Simulation summary

A Cl atom (in CH3Cl2Si; bonded to Si) of reacted SiMeCl3 (split into CH3Cl2Si (on Al and O) and Cl (on Al)) on clean α-Al₂O₃(0001) (coverage 0.73 per nm²) was studied in r2SCAN on r2SCAN+rVV10 geometries (remark: other products may be lower), where its Q_Bader of Cl (ground state) equals -0.74 e, its atoms-in-molecules (AIM) charge on Cl with the core vacancy present and its charge counted equals 0.03 e and its adsorbate's uptake of Bader electrons in response to core ionisation (overstates the charge transfer) equals 0.12.

A Cl atom (in Cl4Mo; bonded to Mo, and to Ru of the surface; one of 2 alike) of reacted MoCl5 (split into Cl4Mo (on Al and Ru) and Cl (on Al and Ru)) on bare RuAl (110) substrate (coverage 1.00 per nm²) was studied in r2SCAN on r2SCAN+rVV10 geometries (remark: other products may be lower), where its Q_Bader of Cl (ground state) equals -0.56 e, its atoms-in-molecules (AIM) charge on Cl with the core vacancy present and its charge counted equals -0.03 e, its adsorbate's uptake of Bader electrons in response to core ionisation (overstates the charge transfer) equals 0.65 and its range of initial-state Cl 2p3/2 core-level shifts among like atoms (max − min) equals 0.12 eV.

A Cl atom (bonded to 3 Mo of the surface; one of 2 alike) of reacted Si2Cl6 (split into Cl4Si2 (on O) and 2 × Cl (on Mo)) on Mo(110), with half a layer of O in threefold hollows (2×1) (coverage 0.89 per nm²) was studied in r2SCAN on r2SCAN+rVV10 geometries (remark: other products may be lower), where its Q_Bader of Cl (ground state) equals -0.55 e, its atoms-in-molecules (AIM) charge on Cl with the core vacancy present and its charge counted equals -0.04 e, its adsorbate's uptake of Bader electrons in response to core ionisation (overstates the charge transfer) equals 0.52 and its range of initial-state Cl 2p3/2 core-level shifts among like atoms (max − min) equals 0.28 eV.

Within r2SCAN on r2SCAN+rVV10 geometries, a Cl atom (bonded to Si) of intact adsorbed SiCl4 on uncovered (0001) face of ruthenium (coverage 0.99 per nm²) (remark: at best metastable, as a reacted form is lower) is found to have a Q_Bader of Cl (ground state) of -0.72 e.

A Cl atom (bonded to Si and Co of the surface) of reacted SiH2Cl2 (split into ClH2Si (on Co and Si) and Cl (on Co and Si)) on CoSi₂(111) without adsorbates, its outer trilayer consisting of one Co plane between two Si planes (coverage 0.91 per nm²) was studied in r2SCAN on r2SCAN+rVV10 geometries (remark: other products may be lower), where its Q_Bader of Cl (ground state) equals -0.66 e, its atoms-in-molecules (AIM) charge on Cl with the core vacancy present and its charge counted equals -0.09 e and its adsorbate's uptake of Bader electrons in response to core ionisation (overstates the charge transfer) equals 0.48.

Within r2SCAN on r2SCAN+rVV10 geometries, a Cl atom (in Cl3Hf; bonded to Hf) of reacted HfCl4 (split into Cl3Hf (on Hf and O) and Cl (on Hf)) on hydroxylated monoclinic HfO2(-111), with 2.3 terminal OH and 2.3 bridging OH per nm² (coverage 0.76 per nm²) (remark: other products may be lower) is found to have a Q_Bader of Cl (ground state) of -0.62 e, an atoms-in-molecules (AIM) charge on Cl with the core vacancy present and its charge counted of 0.10 e and an adsorbate's uptake of Bader electrons in response to core ionisation (overstates the charge transfer) of 0.26.

Within r2SCAN on r2SCAN+rVV10 geometries, a Cl atom (bonded to Al and 2 Ni of the surface) of reacted MoOCl4 (split into Cl3MoO (on Al and Ni) and Cl (on Al and Ni)) on bare NiAl(110) (coverage 1.08 per nm²) (remark: other products may be lower) is found to have a Q_Bader of Cl (ground state) of -0.70 e, an atoms-in-molecules (AIM) charge on Cl with the core vacancy present and its charge counted of -0.13 e and an adsorbate's uptake of Bader electrons in response to core ionisation (overstates the charge transfer) of 0.51.

Within r2SCAN on r2SCAN+rVV10 geometries, a Cl atom (in Cl2HOZr; bonded to Zr; one of 2 alike) of the adsorbed product of the step O-ZrCl3* + H2O → O-ZrCl2(OH)* + HCl (earlier: ZrCl4 binds at O-H and loses Cl as HCl) on α-cristobalite SiO₂(101) surface with 4.9 single silanol groups per nm² (coverage 0.61 per nm²) (remark: the product may have lower forms) is found to have a Q_Bader of Cl (ground state) of -0.63 e, an atoms-in-molecules (AIM) charge on Cl with the core vacancy present and its charge counted of 0.10 e, an adsorbate's uptake of Bader electrons in response to core ionisation (overstates the charge transfer) of 0.15 and a range of initial-state Cl 2p3/2 core-level shifts among like atoms (max − min) of 0.24 eV.

Within r2SCAN on r2SCAN+rVV10 geometries, a Cl atom (bonded to Hf; accepting an H bond from O; Cl-Hf 2.54 Å; one of 3 alike) of intact adsorbed HfCl4 on a-InGaZnO₄ with OH coverage of 6.9 nm⁻² (coverage 0.86 per nm²) (remark: one small patch, and a learned potential made the glass; the surface is metastable, as it has a lower form; a bond of the surface opens) is found to have a Q_Bader of Cl (ground state) of -0.71 e, an atoms-in-molecules (AIM) charge on Cl with the core vacancy present and its charge counted of 0.00 e, an adsorbate's uptake of Bader electrons in response to core ionisation (overstates the charge transfer) of 0.16 and a range of initial-state Cl 2p3/2 core-level shifts among like atoms (max − min) of 0.19 eV.

Within r2SCAN on r2SCAN+rVV10 geometries, a Cl atom (in Cl3Si; bonded to Si; one of 2 alike) of reacted SiCl4 (split into Cl3Si (on N and Si) and Cl (on Si)) on clean β-Si₃N₄(0001) surface (coverage 0.67 per nm²) (remark: the surface is metastable, as it has a lower form; other products may be lower) is found to have a Q_Bader of Cl (ground state) of -0.72 e, an atoms-in-molecules (AIM) charge on Cl with the core vacancy present and its charge counted of 0.01 e, an adsorbate's uptake of Bader electrons in response to core ionisation (overstates the charge transfer) of 0.19 and a range of initial-state Cl 2p3/2 core-level shifts among like atoms (max − min) of 0.26 eV.

A Cl atom (in Cl3Si; bonded to Si; Cl-Si 1.98 Å; one of 2 alike) of reacted SiCl4 (split into Cl3Si (on F) and Cl (on Al)) on AlN(0001) with 75% F coverage relative to the top-layer Al sites (coverage 1.00 per nm²) was studied in r2SCAN on r2SCAN+rVV10 geometries (remark: the slab has an unscreened polarization field; other products may be lower), where its Q_Bader of Cl (ground state) equals -0.67 e, its atoms-in-molecules (AIM) charge on Cl with the core vacancy present and its charge counted equals 0.09 e, its adsorbate's uptake of Bader electrons in response to core ionisation (overstates the charge transfer) equals 0.11 and its range of initial-state Cl 2p3/2 core-level shifts among like atoms (max − min) equals 0.09 eV.

Chlorine on a nitrogen site at a coherent twin boundary on (111) passing through the cation plane in titanium nitride [Fm3̄m, no. 225] was studied in r2SCAN, where its Q_Bader(Cl), site nearest the fault plane equals -0.90 e, its nearest-neighbour distance of Cl at the site closest to the fault plane equals 2.36 Å, its Bader charge on Cl in the bulk-like region far from the fault equals -0.87 e, its nearest-neighbor distance of Cl far from the fault equals 2.38 Å and its relaxation volume far from the fault equals 11.9 Å^3.

A Cl atom (bonded to Ga of the surface) of reacted SiH2Cl2 (split into ClH2Si (on Ga and N) and Cl (on Ga)) on bare GaN (101̄0) substrate (coverage 1.01 per nm²) was studied in r2SCAN on r2SCAN+rVV10 geometries (remark: other products may be lower), where its Q_Bader of Cl (ground state) equals -0.63 e, its atoms-in-molecules (AIM) charge on Cl with the core vacancy present and its charge counted equals 0.07 e and its adsorbate's uptake of Bader electrons in response to core ionisation (overstates the charge transfer) equals 0.26.

Within r2SCAN on r2SCAN+rVV10 geometries, a Cl atom (bonded to Ga) of intact adsorbed GaCl3 on Si(100)-p(2×2) (clean, buckled dimers) (coverage 0.85 per nm²) (remark: partly dissociated, with a bond stretched by over 18%; at best metastable, as a reacted form is lower) is found to have a Q_Bader of Cl (ground state) of -0.53 e, an atoms-in-molecules (AIM) charge on Cl with the core vacancy present and its charge counted of 0.12 e and an adsorbate's uptake of Bader electrons in response to core ionisation (overstates the charge transfer) of 0.45.

Within r2SCAN on r2SCAN+rVV10 geometries, a Cl atom (bonded to 3 Ir of the surface; one of 2 alike) of the adsorbed product of the step SiH2Cl* → SiH2* + Cl* (earlier: SiH2Cl2 dissociates at its bond to Cl) on uncovered (111) face of iridium (coverage 0.98 per nm²) (remark: one H had left the Si atom beforehand, which the equation doesn't show; the product may have lower forms) is found to have a Q_Bader of Cl (ground state) of -0.38 e, an atoms-in-molecules (AIM) charge on Cl with the core vacancy present and its charge counted of 0.00 e and an adsorbate's uptake of Bader electrons in response to core ionisation (overstates the charge transfer) of 0.66.

Within r2SCAN on r2SCAN+rVV10 geometries, a Cl atom (bonded to Ti of the surface; one of 2 alike) of reacted SiH2Cl2 (split into SiH2 (on Si and Ti) and 2 × Cl (on Ti)) on clean (001) face of TiSi₂ in the C54 structure (coverage 0.64 per nm²) (remark: the thin slab distorts; the surface is metastable, as it has a lower form; other products may be lower) is found to have a Q_Bader of Cl (ground state) of -0.63 e, an atoms-in-molecules (AIM) charge on Cl with the core vacancy present and its charge counted of -0.01 e and an adsorbate's uptake of Bader electrons in response to core ionisation (overstates the charge transfer) of 0.54.